DFT results

Cd2Ge2As3P [C2], Cd vacancy, in the growth that favours it most by r2SCAN+rVV10 with HSE06 band edges (remark: further charges may be stable) => defect formation energy at mid-gap 1.53 eV
SrAs<sub>2</sub>O<sub>4</sub>(60-1) surface [C2, monoclinic], terminated by As (out of SrAsO), with O, AsO, O, SrAsO, O, AsO, O, SrO (out of SrAsO) and SrAsO beneath, from the bulk band edges by r2SCAN+rVV10 => electron affinity (EA) 2.10 eV
BaMg<sub>3</sub>Ge<sub>2</sub>(001) surface [C2/m, monoclinic], Mg-terminated, with Ba beneath by r2SCAN => work function 2.31 eV
Al<sub>5</sub>As<sub>3</sub>S<sub>3</sub> [Pmm2, orthorhombic], sulfur vacancy (VS), Wyckoff position 2h (0.5, 0.34, 0.27), at the chemical potential limit most favourable to the defect by r2SCAN with HSE06 band edges => formation energy in the +2 charge state with the Fermi level at the valence band maximum 0.39 eV, formation energy in the +1 charge state with the Fermi level at the valence band maximum 1.93 eV, formation energy in the 0 charge state with the Fermi level at the valence band maximum 1.92 eV, formation energy in the -1 charge state with the Fermi level at the valence band maximum 3.57 eV, formation energy in the -2 charge state with the Fermi level at the valence band maximum 5.72 eV
MgCd<sub>3</sub>Te<sub>4</sub> [P-43m, cubic], interstitial hydrogen atom (H<sub>i</sub>) by DD-RSH-CAM => (1+/1-) transition level above the valence band 1.51 eV, (1+/1-) transition level below the conduction band 0.96 eV
wurtz-kesterite Ag<sub>2</sub>CdSnS<sub>4</sub>, sulfur vacancy (VS), at (0.37, 0.15, 1.0), Wyckoff 2a by DD-RSH-CAM (remark: further charges may be stable) => (2+/0) transition level above the valence band 0.51 eV, (2+/0) transition level below the conduction band 1.56 eV
θ-Al2O3 [C2/m], Ga on Al's site next to a vacancy of Al by HSE06 (remark: the host may rearrange around v_Al(+1)) => binding energy of the complex ((Ga<sub>Al</sub>-V<sub>Al</sub>)<sup>1+</sup> from Ga<sub>Al</sub><sup>0</sup> + V<sub>Al</sub><sup>1+</sup>, positive means attraction) -0.69 eV
Mn3Ge5 [P-4n2], (103) surface, ending in half a plane of Ge over Ge and Ge by r2SCAN => work function 4.62 eV
monoclinic HfO2 [P21/c], Y on Hf's site next to interstitial Li by HSE06 (remark: some electrons of Y_Hf–Li_i(-2) may be the host's own; some electrons of Li_i(-1) may be the host's own) => binding energy of the complex ((Y<sub>Hf</sub>-Li<sub>i</sub>)<sup>2-</sup> from Y<sub>Hf</sub><sup>1-</sup> + Li<sub>i</sub><sup>1-</sup>, positive means attraction) -0.07 eV
α-MgSO<sub>4</sub>, aluminum on the magnesium site (AlMg) by r2SCAN with HSE06 band edges (remark: further charges may be stable) => ZPL position for hole capture by a center of charge 0 4.81 eV, Franck–Condon shift for hole capture at charge 0 3.26 eV, ⟨ħω⟩ (h⁺ capture, initial q = 0) 66 meV, lower-bound Huang-Rhys factor for capture of a hole by the defect with charge 0 49.8, crossing-point barrier for nonradiative multiphonon hole capture by the center in charge state 0 0.18 eV, free-to-bound emission peak (radiative hole capture, initial q = 0) 1.55 eV
CaSnF<sub>6</sub> [Fm-3m, cubic], fluorine self-interstitial (F<sub>i</sub>) by r2SCAN with HSE06 band edges => 300 K emission peak width (FWHM) for capture of a CBM electron by the 0 charge state 1.02 eV
Pt<sub>0.933</sub>Ag<sub>0.067</sub>S [P4<sub>2</sub>/mmc, tetragonal], randomly mixed alloy by r2SCAN => mean nearest-neighbor Pt–S bond distance 2.32 Å, mean nearest-neighbor Ag–S bond distance 2.45 Å
sinoite (Si<sub>2</sub>N<sub>2</sub>O), vacancy–aluminum complex (VN–AlSi) by r2SCAN (remark: Al_Si–v_N(+2) can rearrange into a lower defect; Al_Si–v_N can rearrange into a lower defect) => (2+/0) transition level above the valence band 0.22 eV
InAsS(001) surface [P2<sub>1</sub>/m, monoclinic], S-terminated, with In beneath by r2SCAN+rVV10 => surface formation energy 0.60 J m⁻²
BaCu<sub>2</sub>O<sub>2</sub> [I4<sub>1</sub>/amd, tetragonal], neutral oxygen vacancy (VO), O-rich regime by r2SCAN => E<sub>f</sub> (unrelaxed) 4.83 eV, ΔM<sub>net</sub> 0.0 μB
Ca0.875Sr0.125SiO3 [P-1], random alloy by HSE06 => computed band gap 6.52 eV
MnNi<sub>4</sub>(121) surface [I4/m, tetragonal], MnNi<sub>4</sub>-terminated, with MnNi<sub>4</sub> beneath by r2SCAN => magnetic moment within the atomic spheres of the uppermost Ni atoms 0.80 μB, magnetic moment within the atomic spheres of the uppermost Mn atoms 3.88 μB
GeNb3Te6 [Pnma] by r2SCAN+rVV10 => energy per unit area required to peel a layer from the bulk 22.7 meV/Å^2, exfoliation energy E<sub>exf</sub> 86 meV per atom, monolayer work function 4.99 eV, net magnetisation M of the isolated layer 0.47 μB per formula unit, monolayer thickness between outermost atomic centers 3.76 Å
Au<sub>2</sub>ZrAl(111) surface [Fm-3m, cubic], terminated by half a layer of Au, with Zr beneath by r2SCAN => work function 4.12 eV
spinel MgGa<sub>2</sub>O<sub>4</sub>(110) surface, terminated by half a layer of O, with half a layer of Ga, half a layer of O and MgGaO<sub>2</sub> beneath, from the bulk band edges by r2SCAN => electron affinity (EA) 3.47 eV
V<sub>2</sub>Se<sub>3</sub>(10-1) surface [P2<sub>1</sub>/m, monoclinic], Se-terminated, with Se and VSe beneath by r2SCAN => azimuthally averaged tensile surface stress 0.8 N/m
Ca<sub>6</sub>GaN<sub>5</sub> [P6<sub>3</sub>/mcm, hexagonal], oxygen on the nitrogen site (ON), 4d (1/3, 2/3, z) with z = 0, growth limit where the defect's ΔH<sub>f</sub> is lowest by r2SCAN with HSE06 band edges => formation energy in the +1 charge state with the Fermi level at the valence band maximum -1.35 eV, formation energy in the 0 charge state with the Fermi level at the valence band maximum 0.25 eV
CaIr3Si7 [R-3c], (10-11) surface, ending in half a plane of IrSi over Si by r2SCAN => surface formation energy 1.73 J m⁻²
SrGa<sub>2</sub>Sb<sub>2</sub>O<sub>7</sub> [R32, rhombohedral] by r2SCAN => computed minimum direct band gap 3.79 eV, computed E<sub>gap</sub> with SO coupling 3.61 eV